DFT results

Nb12Ga3Ge (niobium gallium germanide) (Pmmm) by r²SCAN -> mean Bader basin volume (Nb) 16.9 Å³, mean Bader basin volume (Ga) 17.6 Å³, mean Bader basin volume (Ge) 19.1 Å³
Y4Pd2In5 (P2/m) by r²SCAN -> mean Bader basin volume (Y) 16.8 Å³, mean Bader basin volume (Pd) 24.7 Å³, mean Bader basin volume (In) 30.3 Å³
intermetallic Ti8PdSn2 (C2/m) by r²SCAN -> mean Bader basin volume (Ti) 14.5 Å³, mean Bader basin volume (Pd) 23.5 Å³, mean Bader basin volume (Sn) 27.5 Å³
CaTi2O4-type ferrous chromite by r²SCAN+U -> mean Bader basin volume (Fe) 9.1 Å³, mean Bader basin volume (Cr) 7.5 Å³, mean Bader basin volume (O) 10.7 Å³